crystal, symmetry, case, functional, remark, result
Ta4N5, I4/m, "Ir_{Ta} defect, Δμi ≤ 0 and vacancy E_f ≥ 0 as the only bounds on the rich limits, no limits from other compounds", RPBE on r²SCAN geometries, not checked against measurements, heat of solution of bulk iridium at the Ta-rich limit 5.16 eV; heat of solution of bulk iridium at the N-rich limit 3.39 eV
an extra Ag atom in amorphous GeSe2, -, "charge +1, Fermi level at mid-gap, mean over cells' lowest sites", r2SCAN meta-GGA, not checked against measurements; a learned potential made the glass; the guest binds to a flaw of the glass in some cells; the glass settled further in some cells, formation energy in the Ag-rich limit (bulk Ag reference) 0.21 eV; solution energy with a gas-phase Ag atom as reference -2.66 eV